Computed values

* a-SiO$_{2}$ slab with 4.1 surface OH per nm², H2 adsorbed on a full inhibitor layer of ethanol (bound by EtOH + OH* → C2H5O* + H2O; 3.4 per nm²), supercell area 1.45 nm², p$_{gas}$ = 10 Pa: transition-state theory on r2SCAN+rVV10 (remark: this method missed its lab check on layers' densities and losses; one patch of a glass that a learned potential made; the slab has a lower form) log10 of the equilibrium fractional coverage of the molecular (non-dissociated) precursor state at 250 °C, ignoring its reactions -7.0